## CaZrN2 (R-3m, #166), temperature: 600 K
r²SCAN results
frequency below which heat is carried (50%): 131 cm-1
frequency below which heat is carried (90%): 323 cm-1